Simulation summary

[PET-OMat-S+D3(BJ) (machine-learned potential)] HfSn₂S₂Se₄ [C2/m]: E_form = -0.71 eV atom⁻¹
[PBEsol] Mn2Fe2Co3 [I4/mmm], (001) surface, 9.9 Å film: density of states within about 0.2 eV of the Fermi energy = 0.882 states/eV per atom, spin polarisation in the vicinity of the Fermi level = -45.58 %, maximum spin magnetic moment on a single atom = 3.613 μB
[PBEsol] CoPt₄Cu₅ [P1̄]: minimum optical phonon frequency ω_min at the Γ point (imaginary modes negative) = 74.43 cm^-1
[AM05] (112̄0)-oriented Ni₂Cu₂Al₃ surface [R3m], 4.0 Å film: density of states within about 0.2 eV of the Fermi energy = 0.904 states/eV per atom
[r2SCAN] (100)-oriented SrIr₂In₂ surface [I4/mmm], 9.0 Å film: work function Φ = 3.97 eV
[PBEsol] AgF2 [I4/mcm], (100) surface, 8.3 Å film: CBM depth below vacuum = 7.18 eV
[PBEsol] ilmenite-type CuVO₃ [R3̄], point defect Pb_V, 1 in 8: substitutional energy = 6.22 eV
[PBEsol] (101)-oriented Mn₂FeB₂ surface [P4/mbm], 5.1 Å film: work function Φ = 4.32 eV
[rSCAN] Cs2PdH4 [P42/mnm], (100) surface, 15.3 Å film: theoretical direct gap Eg,dir = 3.027 eV
[PET-OMat-S (machine-learned potential)] Sc5GeSe5 [C2/m]: minimum optical phonon frequency ω_min at the Γ point (imaginary modes negative) = 81.86 cm^-1
[WC] (010)-oriented MgPb₂SnSe₄ surface [C2/m], 4.2 Å film: CBM depth below vacuum = 3.05 eV
[PBEsol+U] Ba3Sc4O9 [R-3m], Mn substituting for Sc (site 2 of 2), 1 in 12: total magnetization of the cell = 4 μB, maximum spin magnetic moment on a single atom = 3.798 μB
[MGGAC] TaOsSb, (110) slab, about 13 Å thick (on the ordered crystal's own axes), with Bi for the outermost Sb: ionisation energy = 4.29 eV
[HSE06] La2Y3SbO8I2 [I4mm]: theoretical bandgap = 2.85 eV
[vdW-DF2] perovskite Ti₃AlC, point defect Ge_C, 1 in 8: density of states within about 0.4 eV of the Fermi energy = 0.888 states/eV per atom
[r2SCAN] CuInGe₂O₆ [R3], point defect Sb_Ge (site 1 of 2), 1 in 8 (remark: doubtful: two programs disagree under PBEsol): average bond length at the dopant site (6 nearest neighbors) = 2.039 Å